Simulation summary

intermediate that forms as the HF2⁻ ion splits the Ge–Si bond of an aqueous Ge(GeH3)(SiH3)(OH)-SiH3 cluster used to model SiGe, 3 further explicit waters, etchant at 1 mol/L, direct path with no adduct; at this point: with the bond broken and a new group on the center by ωB97M-V/SMD//B3LYP-D4 -> IAO charge on the central Ge atom 0.92 e, leaving-silicon IAO charge -0.26 e, bond order (Wiberg) of the new Ge–F linkage 0.56
second intermediate in the aqueous cleavage of the Ge-Ge bond of Ge(GeH3)F2-GeH3 (a cluster model of germanium) by OH⁻, 3 further explicit waters, etchant at 1 mol/L, associative path; at this point: with the bond broken and a new group on the center by ωB97M-V/SMD//B3LYP-D4 -> IAO charge on the central Ge atom 1.41 e, leaving-germanium IAO charge -0.40 e, bond order (Wiberg) of the new Ge–O linkage 0.78
second intermediate in the aqueous cleavage of the Ge-Si bond of GeH2(OH)-SiH3 (a cluster model of SiGe) by F⁻, 3 further explicit waters, etchant at 1 mol/L, associative path; at this point: with the bond broken and a new group on the center by ωB97M-V/SMD//B3LYP-D4 -> IAO charge on the central Ge atom 1.23 e, leaving-silicon IAO charge -0.26 e, bond order (Wiberg) of the new Ge–F linkage 0.56
the second intermediate in the aqueous cleavage of the Ge-Si bond of GeH(SiH3)(OH)-SiH3 (a cluster model of SiGe) by OH⁻, 3 further explicit waters, etchant at 1 mol/L, associative path; at this point: with the bond broken and a new group on the center by ωB97M-V/SMD//B3LYP-D4 -> IAO charge on the central Ge atom 0.99 e, leaving-silicon IAO charge -0.28 e
second transition state in the aqueous cleavage of the Ge-Ge bond of Ge(GeH3)3-GeH3 (a cluster model of germanium) by HF2⁻, 3 further explicit waters, etchant at 1 mol/L, direct path with no adduct; at this point: 2 H transfers by ωB97M-V/SMD//B3LYP-D4 -> IAO charge on the central Ge atom 0.46 e, leaving-germanium IAO charge -0.12 e
the third transition state in the aqueous cleavage of the Ge-Ge bond of Ge(OGeH3)3-GeH3 (a cluster model of germanium under its native oxide) by OH⁻, 3 further explicit waters, etchant at 1 mol/L, associative path; at this point: H transfer by ωB97M-V/SMD//B3LYP-D4 -> IAO charge on the central Ge atom 1.69 e, leaving-germanium IAO charge -0.09 e
the second transition state in the aqueous cleavage of the Ge-Si bond of GeH2(SiH3)-SiH3 (a cluster model of SiGe) by water (helped by F⁻), 3 further explicit waters, etchant at 1 mol/L, direct path with no adduct; at this point: 2 H transfers by ωB97M-V/SMD//B3LYP-D4 -> IAO charge on the central Ge atom 0.63 e, leaving-silicon IAO charge -0.07 e
the second transition state in the aqueous cleavage of the Ge-Si bond of Ge(SiH3)(OH)2-SiH3 (a cluster model of SiGe) by two HF, 3 further explicit waters, etchant at 1 mol/L, its parts already together, direct path with no adduct; at this point: 2 H transfers by ωB97M-V/SMD//B3LYP-D4 -> IAO charge on the central Ge atom 1.37 e, leaving-silicon IAO charge -0.10 e